Calculated properties

When MgHfNi<sub>4</sub> (F-43m) is calculated with r2SCAN, from the optical spectrum, the conduction-electron plasma energy is 3.41 eV.
When CaPb4Se5 (R-3m) is calculated with Boltzmann equation in r2SCAN+rVV10, the fractional contribution of intermode tunnelling to κ<sub>ph</sub> at T = 300 K from the phonon Boltzmann equation in r2SCAN is 26.71 %, the ratio of largest to smallest principal lattice thermal conductivity at 300 K from the phonon Boltzmann equation at the r²SCAN level is 1.03, the κ<sub>lat</sub> along the lowest-conductivity axis (T = 300 K, BTE, r²SCAN) is 1.08 W m⁻¹ K⁻¹, the average frequency-normalised phonon linewidth at 300 K (Boltzmann transport, r2SCAN) is 6.22 % and the BTE-calculated mean phonon thermal conductivity κ<sub>ph</sub> at 300 K using the r²SCAN functional is 1.10 W m⁻¹ K⁻¹.
When ZnBeO<sub>2</sub> (I-42d) is calculated with r2SCAN, quasi-harmonic to first order, the r2SCAN-calculated average linear thermal expansivity at T = 300 K is 5.4 ×10⁻⁶ K⁻¹, the linear thermal expansivity α averaged from 300 K to 1000 K using the r2SCAN meta-GGA is 7.8 ×10⁻⁶ K⁻¹, the average Grüneisen parameter at 300 K (r2SCAN) is 0.92 and the r2SCAN thermal pressure coefficient at 300 K is 2.82 MPa/K.
When the Li2AuAlSb2(211) surface (No. 122) is calculated with r²SCAN (remark: may be polar), the surface energy per unit area is 0.44 J/m^2.
When ordered In<sub>0.75</sub>Ga<sub>0.25</sub>N (I-42m) is calculated with r²SCAN, the shear modulus is 66 GPa and the elastic modulus is 172 GPa.
When Rb<sub>2</sub>As<sub>3</sub> (Fmmm) is calculated with r2SCAN, of the electrons alone, at long wavelengths, the Δn is 0.410 and the real part of the refractive index is 2.285.
When TlCuO (Cmcm) is calculated with r2SCAN+U, the bulk modulus K is 13 GPa.
We ran PBE0 on LuBO3 (R-3c) and found that its ε(0) is 8.4.
We ran r²SCAN on LuCuZnAsP (P3m1) and found that its cell volume per atom is 18.0 Å³ per atom.
When CuIn3P2Te2 (P-4m2) is calculated with r2SCAN+rVV10, the lattice contribution to the thermal conductivity along a at 300 K (Boltzmann transport, r2SCAN functional) is 12.46 W m⁻¹ K⁻¹, the κ<sub>ph</sub>(300 K) parallel to b from the Peierls–Boltzmann equation at the r²SCAN level is 12.46 W m⁻¹ K⁻¹, the lattice thermal conductivity along [001] at 300 K obtained by solving the BTE with r2SCAN force constants is 7.88 W m⁻¹ K⁻¹, the phonon mean free path at 50% cumulative lattice thermal conductivity at 300 K (BTE, r2SCAN) is 102.4 nm, the average LTC at 300 K excluding isotope scattering, from r2SCAN Boltzmann transport calculations is 11.08 W m⁻¹ K⁻¹ and the four-phonon scattering fraction for heat-carrying modes at 300 K from the Boltzmann transport equation with r2SCAN is 19.0 %.
We ran r²SCAN on Pt<sub>2</sub>GaAl<sub>2</sub>Ge (Pnma) and found that its mass per unit volume is 9.43 g/cm³, its E<sub>hull</sub> (compound itself excluded from the hull) is 49 meV/atom, its cohesive energy E<sub>c</sub> is 4.95 eV atom⁻¹ and its DOS(E<sub>F</sub>) is 0.34 per eV per atom.
We ran Boltzmann equation in PET-MAD, on a structure that the potential relaxed and DFT didn't on RbAgZnTe<sub>2</sub> (Pnma) (temperature: 300) and found that its relative coherence contribution to the lattice thermal conductivity at 300 K (BTE, machine-learned potential) is 25.10 %, its τ<sub>4ph</sub>⁻¹/τ<sub>tot</sub>⁻¹ for heat-carrying phonons at T = 300 K (machine-learned potential, Boltzmann equation) is 16.5 %, its MFP below which phonons contribute 50% of κ<sub>lat</sub> at 300 K (ML potential, BTE) is 9.4 nm, its phonon thermal conductivity along a at 300 K from the BTE with MLIP force constants is 0.39 W m⁻¹ K⁻¹, its κ<sub>L</sub> along b at 300 K (BTE, MLIP) is 0.60 W m⁻¹ K⁻¹ and its c-axis κ<sub>lat</sub> at 300 K from Boltzmann transport with a machine-learned force field is 0.44 W m⁻¹ K⁻¹.